formula, space group, system, theory, remark, result
SrLaPt6P2, P2/m, (112) surface, r2SCAN, "on (112), C next to Pt, O to La and Pt", kinetic barrier to dissociation of surface-bound CO2 with the r2SCAN meta-GGA 1.13 eV; r2SCAN CO2(g) dissociative chemisorption barrier 0.47 eV; CO2 dissociation TS energy (r2SCAN) 0.47 eV
intermetallic Na2PtCuSn2 (0001), "P3m1, trigonal", -, r2SCAN, "on the Na side of (0001), C next to Pt, O to Na and Sn", kinetic barrier to dissociation of surface-bound CO2 with the r2SCAN meta-GGA 1.45 eV; r2SCAN CO2(g) dissociative chemisorption barrier 0.24 eV; r2SCAN final-state (FS) energy of CO2 split into neighbouring adsorbates -0.24 eV; CO2 dissociation TS energy (r2SCAN) 0.24 eV